DFT results

Calculations on a Si atom (bonded to 2 O at 1.70 to 1.80 Å and 2 Si at 2.41 to 2.44 Å; 0.0 Å from the defect's centre; 0.1 Å into the Si from the interface) at a Si dangling bond (backed by two Si and one O) (charge +1; 0.1 Å into the Si from the interface) in a stack of (001)Si/Al$_2$O$_3$ structure with PBEsol ΔSCF on HSE06 geometries (remark: atoms' shifts narrowly missed their lab check; one small model of the interface; the frozen core made Si's shifts 12% too large in test molecules) yield a Si 2p CLS vs. the same atom with the defect absent of 1.74 eV, an initial-state Si 2p binding energy shift relative to the same atom in the defect-free structure of 2.01 eV and a core-hole screening contribution to the Si 2p shift with respect to the same atom in the absence of the defect of -0.27 eV.

Calculations on a Ga atom (bonded to 4 O; to 5 O without the defect; 2.82 Å from the defect) at interstitial H (charge -1; as H on metal; nearest metals Ga at 1.6 Å, In at 2.1 Å, Ga at 2.8 Å, Ga at 2.8 Å and Ga at 2.8 Å) in amorphous In-Ga mixed oxide with a molar In-to-Ga ratio of 1:2 with LAK on r²SCAN geometries (remark: such values missed their lab check; a learned potential made the glass; usually not the lowest form at this charge) yield a ⁷¹Ga quadrupolar coupling constant C_Q of 19.7 MHz.

Calculations on an ordered monolayer of the alkyne C12H5F17 (R-C≡CH → RCC* + ½ H2, R = 1H,1H,2H,2H-perfluorodecyl) on pristine (111) facet of Ni (2.75 molecules per nm², 1 per cell) with BEEF-vdW on rev-vdW-DF2 geometries (remark: not checked against measurements) yield an energy of reaction per attached molecule starting from the unfunctionalised substrate and the gas (negative if downhill) of -2.13 eV and a work function of the bare surface of 5.28 eV.

With HSE06-D3(BJ) on r²SCAN+rVV10 geometries, we obtain for one H2O molecule on free-standing monolayer h-BN with a triangular 16-atom hole (ten B and six N) whose 12 rim atoms are replaced by O (the relaxed defect's two sides differ, and one is called the upper) (remark: r2SCAN+rVV10 missed its lab check on the few such cases measured; partly strain, at r2SCAN+rVV10's lattice constant) a transition-state energy above the upper-side physisorption well for passing through the sheet of 0.026 eV and an energy barrier from the in-pore well to the highest point of the permeation path of 0.030 eV.

With r²SCAN+rVV10, we obtain for the reaction CH3* + H* → CH4(g) (recombinative desorption) at the two atoms of one dimer (C-CH3 and C-H) on otherwise H-covered diamond(001)-2×1 (1.01 nm² cell) (remark: the saddle covers only part of the step) a ZPE correction to E$_a$ of -0.32 eV.

Calculations on a defect pair of a phosphorus-on-indium antisite defect and a phosphorus-on-indium antisite defect in zincblende InP (charge 0, C1 symmetry, local vibrational mode: the 10th highest of 15 found about its light atoms, mostly of atoms other than the defect's P and P, in a phonon gap) with DFT (r2SCAN) (remark: further local modes may be missing) yield a modal kinetic energy fraction (one P at 2.28 Å from the defect P) of 0.42, a modal kinetic energy fraction (one P at 2.29 Å from the defect P) of 0.17, a modal kinetic energy fraction (one P at 2.27 Å from the defect P) of 0.12 and a mode KE fraction on one nearby P of 0.10.

With LAK ΔSCF on r²SCAN geometries, we obtain for an O atom (neighbours Ga at 1.85 Å (which has 3 O), Ga at 1.86 Å (6 O), Zn at 1.99 Å (4 O); 3.16 Å from the defect) at an O vacancy holding one H (charge -1; as H on metal; the missing O was bonded to 2 Ga and 1 Zn; nearest metals Ga at 1.5 Å, Ga at 1.5 Å, Zn at 2.0 Å, Zn at 3.8 Å and In at 3.8 Å) in amorphous InGaZnO4 (remark: not checked against measurements; a learned potential made the glass; metals trap two of the electrons, and in HSE06 such forms are almost never as stable as charge +1; without the cell's charged background, about 0.2 eV higher per unit of positive charge) an O 1s core-level shift (CLS) from the mean O binding energy in the pristine film of -0.36 eV.

With hybrid DFT (HSE06), we obtain for Ca on Al's site next to Ti on Al's site in wurtzite AlN (space group P63mc) (charge -1, spin 1/2, about Cs symmetry, nucleus: Ca with 5 N at 2.18 to 2.93 Å, part of the defect, 3.11 Å from the atom with the most spin) (remark: the isotropic part lacks core polarization) an isotropic ⁴³Ca hyperfine coupling a of 0.17 MHz and an anisotropic ⁴³Ca hyperfine constant b (A∥ = a + 2b) of -0.20 MHz.

With PBEsol on HSE06 geometries, we obtain for La on Hf's site next to Sc on Hf's site in monoclinic HfO2 (space group P21/c) (charge -1, spin 1/2, about C1 symmetry, nucleus: Sc with 7 O at 2.03 to 2.63 Å, part of the defect, 2.04 Å from the atom with the most spin) (remark: transition-metal guests' couplings missed their lab check; this charge is never the stable one) a Fermi contact hyperfine coupling of ⁴⁵Sc of -7.31 MHz and a (A$_∥$ − a$_{iso}$)/2 for the ⁴⁵Sc nucleus of 0.97 MHz.

With LAK on r²SCAN geometries, we obtain for an H atom (neighbours Zn at 1.75 Å (which has 3 O), In at 2.12 Å (5 O), Zn at 2.15 Å (4 O); nearest O at 2.75 and 2.92 Å) at an O vacancy holding one H (charge -1; as H on metal; the missing O was bonded to 1 In and 3 Zn; nearest metals Zn at 2.0 Å, Zn at 2.2 Å, In at 2.2 Å, Zn at 2.4 Å and Zn at 3.2 Å) in amorphous indium gallium zinc oxide with an atomic ratio of In:Ga:Zn = 2:1:3 (remark: such values missed their lab check, which had only other elements; a learned potential made the glass; it may ionize in a larger cell; metals trap two of the electrons, and in HSE06 such forms are almost never as stable as charge +1) a nuclear quadrupole coupling constant C_Q of ²H of 0.034 MHz and an EFG asymmetry parameter η of 0.73.

Calculations on a Mg atom (bonded to 6 C, and to O of the surface) of intact adsorbed MgCp2 on dried amorphous SiO2, with strained, exposed Si and 1.4 free OH per nm² (coverage 0.69 per nm²) with PBEsol ΔSCF on r²SCAN+rVV10 geometries (remark: not checked against measurements; one small patch, and a learned potential made the glass; the surface is metastable, as it has a lower form; partly dissociated, with a bond stretched by over 18%; at best metastable, as a reacted form is lower) yield a Mg 2p3/2 CLS relative to Mg with 10 C neighbors in gaseous Mg(C5H5)2 of 0.57 eV.

Calculations on the loss of one H atom from adsorbed CH$_3$CH$_2$OH to the Mo(110) surface, leaving CH$_3$CHOH* and H*, at a CH$_2$CHCH$_2$ precoverage of 2.7 per nm² (1.12 nm² cell) with harmonic transition-state theory on rev-vdW-DF2 (remark: this method missed its lab check on clean surfaces' barriers; any barrier to entering the layer is left out) yield a log₁₀ of the reaction probability per gas-surface collision at 300 °C, without blocking by the layer of -3.3.

With DFT-PBEsol, we obtain for the band of the Si-Cl stretch of Cl bonded to Si (one mode per cell) at the reacting site before the step Cl* + H* → HCl(g) (at the two atoms of one dimer (Si-Cl and Si-H)) on otherwise clean Si0.75Ge0.25(001)-2×1 (2.4 nm² cell) (remark: not checked against measurements) an IR band intensity per simulation cell (electric field along the surface normal) of 22 km/mol.

With LC-ωPBE-D3(BJ)/SMD//B3LYP-D4, we obtain for the Si-O bond of Si(OH)$_2$-O in the Si(OH)$_2$O(SiH$_2$O)$_3$ ring broken by aqueous H$_3$PO$_4$, as a cluster model of SiO$_2$ (3 further explicit waters, etchant at 1 mol/L, an alternative to the lowest path found, associative path) (remark: this method missed its lab check) an overall free-energy barrier ΔG‡ (25 °C, largest climb from the reactants or any earlier minimum) of 72.1 kJ mol⁻¹.

With hybrid DFT (HSE06), we obtain for Ca on Ga's site next to In on Ga's site in β-Ga2O3 (space group C2/m) (charge 0, spin 1/2, on the Ga site with 6 O at a mean 2.00 Å and the Ga site with 6 O at a mean 2.00 Å, about C1 symmetry, nucleus: In with 6 O at 2.08 to 2.21 Å, part of the defect, 5.03 Å from the atom with the most spin) an indium-115 quadrupole coupling constant eQV_zz/h of 138 MHz, an EFG asymmetry parameter η of 0.34 and an atomic spin population (Voronoi partitioning) of 0.000 electrons.

With DFT (r2SCAN), we obtain for an O atom (bonded to 1 Ga and 2 Zn; 3.36 Å from the defect) at an O vacancy (charge 0; the missing O was bonded to 4 Zn; nearest metals Zn at 1.5 Å, Zn at 1.8 Å, Zn at 1.9 Å, Zn at 2.5 Å and Zn at 3.3 Å) in amorphous Ga-Zn mixed oxide with a molar Ga-to-Zn ratio of 1:5 (remark: such values missed their lab check; a learned potential made the glass) a ¹⁷O C_Q of 5.93 MHz and an EFG asymmetry parameter η of 0.28.

With PBEsol (partly with r²SCAN force constants) + T-matrix and Boltzmann transport, we obtain for strontium substituting for silicon in β-Si$_3$N$_4$ (space group P6$_3$/m) (charge -2, Sr relaxed off the site, like an interstitial beside a vacancy, no free-carrier scattering, 1e20 defects/cm³) (remark: the same calculation in r2SCAN missed its lab check on dopants that give free carriers; this method makes the pure crystal's conductivity far too high) an average defect scattering rate of 2 THz phonons from mass contrast alone of 0.86 ns⁻¹, an average defect scattering rate of 3 THz phonons from mass contrast alone of 6.7 ns⁻¹, an average defect scattering rate of 4 THz phonons from mass contrast alone of 23 ns⁻¹, an average defect scattering rate of 6 THz phonons from mass contrast alone of 130 ns⁻¹, an average defect scattering rate of 8 THz phonons from mass contrast alone of 74 ns⁻¹ and an average defect scattering rate of 12 THz phonons from mass contrast alone of 54 ns⁻¹.

Calculations on technetium substituting for zirconium in m-ZrO$_2$ (charge -1, spin 1, about C1 symmetry, nucleus: O with 2 Zr at 2.00 to 2.13 Å and 1 Tc at 2.02 Å, 2.02 Å from the atom with the most spin) with hybrid DFT (HSE06) yield a ¹⁷O Fermi contact term of 0.20 MHz, an anisotropic part b of the ¹⁷O hyperfine interaction (A∥ = a$_{iso}$ + 2b) of -2.83 MHz, a ¹⁷O quadrupole coupling constant of -2.41 MHz, an EFG asymmetry parameter η of 0.64, an atomic spin population (Voronoi partitioning) of 0.036 electrons and a p-orbital spin population in the atom's PAW sphere of 0.011 electrons.

Calculations on GaN (P63mc) with Sn on 1.39% of the N sites (6.1×10²⁰ cm⁻³) (periodic array of neutral dopants, at the undoped r2SCAN lattice, no spin-orbit coupling) with DFT (r2SCAN) (remark: not checked against measurements) yield a computed first moment of the majority-spin Sn p-derived in-gap band, measured from the VBM of 1.19 eV, a computed majority-spin Sn p gap-level bottom above the VBM of 1.10 eV, a computed upper edge of the majority-spin tin p level in the band gap above the valence-band maximum of 1.25 eV, an electron filling of the majority-spin tin p level in the bandgap of 100 % and a Sn site projection of the spin-majority Sn p-derived gap state of 33 %.

Calculations on a Zn atom (with a share of the trapped electrons; neighbours O at 1.93, 2.02 and 2.12 Å; nearest metal Zn at 2.51 Å; 2.54 Å from the defect) at interstitial H (charge -1; as a hydroxyl; nearest metals Zn at 2.5 Å, Ga at 2.5 Å, Zn at 2.5 Å, Ga at 2.7 Å and Zn at 3.0 Å) in amorphous indium gallium zinc oxide with an atomic ratio of In:Ga:Zn = 1:3:6 with LAK on r²SCAN geometries (remark: such values missed their lab check; a learned potential made the glass; metals trap two of the electrons, and in HSE06 such forms are almost never as stable as charge +1; includes a lasting rearrangement of the glass) yield a ⁶⁷Zn quadrupolar coupling constant C_Q of -20.5 MHz and an EFG asymmetry parameter η of 0.24.

With hybrid DFT (HSE06), we obtain for a defect pair of scandium substituting for magnesium and fluorine substituting for oxygen in MgO (space group Fm$\bar{3}$m) (in its lowest form at each charge) (remark: the spin is unsure; the supercell may bias an open shell's anisotropy; not checked against measurements) a lowest eigenvalue of the elastic dipole tensor in charge state 0 (positive for lattice expansion) of 9.4 eV, a P$_2$ (q = 0), elastic dipole tensor eigenvalue with P$_1$ ≤ P$_2$ ≤ P$_3$ (positive for expansion) of 12.1 eV and a maximum eigenvalue of the elastic dipole tensor P$_{ij}$ for q = 0 (positive = expansive) of 19.9 eV.

With rev-vdW-DF2, we obtain for RuCl2(CO)3* → RuCl2(CO)2* + CO* on Ru(0001) precovered with 3.9 Cl atoms/nm² (cell cross-section 1.02 nm^2) (remark: this method missed its lab check on clean surfaces' barriers; the saddle has no imaginary mode on a rigid slab; the layer rearranges into a higher form than its reference, and a lower one may exist; any barrier to entering the layer is left out) an apparent activation barrier, referenced to the gas-phase reactant of -3.86 eV.

With HSE06-D3(BJ)//r²SCAN+rVV10, we obtain for the reaction ZrCl2* + F* + HCl(g) → ZrCl3* + HF(g) at a top Zr atom (originally bonded to 6 F; already out on the surface, 6.4 Å from its lattice site) on fluorinated ($\bar{1}$11)-oriented slab of monoclinic ZrO$_2$ with 18.0 × 10¹⁴ fluorine atoms per cm² (in a rebuilt form of the surface, 1.33 nm² cell) (remark: not checked against measurements; the surface has many rebuilt forms, and lower ones may exist; the surface is metastable, as it has a lower form) a reaction energy for uptake of the ligand of 0.15 eV.

Calculations on a Si dangling bond back-bonded to two O atoms and one Si atom near the SiO$_2$/Si$_{0.75}$Ge$_{0.25}$(110) interface (Si$_{0.75}$Ge$_{0.25}$ strained to Si) (1.4 Å into the amorphous SiO2 from interface 1, total charge 0, reaction: Si-Cl + H2O → Si-OH + HCl) with HISS (remark: one path at one site in one model; a higher saddle may be missing; not checked against measurements) yield a relative energy of the transition structure (zero: neutral passivated defect alone + gaseous H$_2$O) of 1.00 eV.

With r²SCAN+rVV10, we obtain for the band of the rock of SiH2 bonded to Cl and Ge (one mode per cell) at the reacting site after the step SiH2Cl2(g) → SiH2Cl* + Cl* (at two bonded surface atoms (bare Si and bare Ge)) on otherwise hydrogen-covered silicon (110) face (1.3 nm² cell) (remark: the product may have lower forms) a weight of the assigned motion in the band of 80 %.

With r²SCAN ΔSCF, we obtain for an O atom (of a hydroxyl; neighbours Ga at 2.02 Å (which has 4 O), Zn at 2.03 Å (4 O), Zn at 2.24 Å (5 O); H at 0.970 Å; 0.97 Å from the defect) at an O vacancy holding two H (charge +2; as one H on metal and a hydroxyl; the missing O was bonded to 1 Ga and 3 Zn; nearest metals Ga at 1.7 Å, Zn at 2.3 Å, Zn at 2.8 Å, Zn at 3.0 Å and Zn at 3.4 Å) in amorphous Ga-Zn mixed oxide with a molar Ga-to-Zn ratio of 1:2 (remark: a learned potential made the glass; without the cell's charged background, about 0.2 eV higher per unit of positive charge) an O 1s core-level shift (CLS) from the mean O binding energy in the pristine film of 2.15 eV.

Calculations on a single nickel adatom on a bare TiC(100) surface (unreacted with the surface) with RPBE (remark: the same calculation in r2SCAN+rVV10 missed its lab check) yield an energy gain on adsorption of an isolated atom, E(slab) + E(free atom) − E(adatom/slab) of 2.83 eV.

With r²SCAN on r²SCAN+rVV10 geometries, we obtain for the reaction Si-N + HCl → Si-Cl + H-N of one molecule with one Si-N bond in silicon-rich amorphous SiN:H network in which H makes up 13% of the atoms (Si$_{52}$N$_{56}$H$_{16}$ cell) (at one 1.71 Å bond picked as typical, with the attacked Si bonded to 4 N, and the leaving N to 3 Si at angles of 105° and 117° to the bond) (remark: not checked against measurements; the glass is a bond-switching model) an energy of the pre-reaction complex relative to the gas-phase molecule and the bare glass of 0.26 eV.

Calculations on a Zn atom (bonded to 4 O at 1.88 to 2.10 Å) in amorphous Ga-Zn mixed oxide with a molar Ga-to-Zn ratio of 1:1 (defect-free, quenched sample 8) with LAK on r²SCAN geometries (remark: such values missed their lab check; a learned potential made the glass) yield a ⁶⁷Zn quadrupolar coupling constant C_Q of -27.4 MHz.

Calculations on a defect pair of the hydrogen interstitial and a gallium vacancy defect in cubic GaAs (net spin 1 μB at charge -1 and 0 μB at charge -2) with hybrid DFT (HSE06) (remark: from an extrapolated curve; such barriers missed their lab check, and real ones can be far lower) yield a classical barrier for hole capture at charge state -2 (configuration-coordinate diagram) of 0.34 eV.

Calculations on an O atom (bonded to 3 Ga; 3.17 Å from the defect) at interstitial H (charge -1; as H on metal; nearest metals Ga at 1.5 Å, Zn at 2.2 Å, Ga at 2.7 Å, Ga at 3.0 Å and Ga at 3.3 Å) in amorphous Ga-Zn mixed oxide with a molar Ga-to-Zn ratio of 5:1 with LAK on r²SCAN geometries (remark: such values missed their lab check; a learned potential made the glass; usually not the lowest form at this charge; includes a lasting rearrangement of the glass) yield a ¹⁷O C_Q of 3.95 MHz.

With harmonic transition-state theory on optB88-vdW//rev-vdW-DF2, we obtain for the reaction Rh(acac)(cod)* → Rh(acac)* + cod* on Rh(111) precovered with 11.4 Al per nm² (1.57 nm² cell, acac: acetylacetonate, cod: 1,5-cyclooctadiene) (remark: the same calculation in rev-vdW-DF2 missed its lab check on clean surfaces' barriers; a bond is so stretched that an adsorbate may be little more than its pieces; the layer has a lower arrangement that the search missed; the barrier may be far too high, as the path may not begin at the reactant's lowest pose; the saddle has no imaginary mode on a rigid slab; the surface itself rearranges; the search may have missed a lower arrangement of the layer; may be too fast, as any rise to the separated fragments isn't counted) a 200 °C forward rate constant, log10(k/s⁻¹) of 1.9, a 300 °C forward rate constant, log10(k/s⁻¹) of 4.1 and a 400 °C forward rate constant, log10(k/s⁻¹) of 5.6.